DFT results

We ran DFT (LDA) on the (001) surface of B20 MnSi in P213 (6.7 Å film) (remark: doubtful: it includes the strain energy of another functional's geometry) and found that its surface energy is 2.83 J/m².

We ran DFT-r2SCAN on a (1 0 0)-oriented Ti2NiSn surface in No. 40 (d_slab = 9.1 Å) and found that its density of states at the Fermi level is 0.802 states/eV per atom.

We ran r2SCAN+D3(BJ) on ordered W0.5Mo0.5SSe in No. 6 and found that its mean spacing of the layers is 6.393 Å.

When ordered NbS0.75Se0.5Te0.75 in No. 6 is calculated with DFT-HSE06, the theoretical band gap is 0.00 eV.